Computed values

With DFT (r2SCAN), we obtain for a statistically disordered mixed crystal of CaSn₀.₂₅Rh₀.₇₅O₃ (Pnma, No. 62) a mean absolute spin magnetic moment within Rh atomic spheres of 0.50 μB and a mean absolute spin magnetic moment within O atomic spheres of 0.09 μB.